- rock salt PbSe, O_Se: HSE06 minimum O–Pb interatomic distance in charge state 0 2.29 angstrom, displacement of O from the lattice site in charge state 0 0.78 angstrom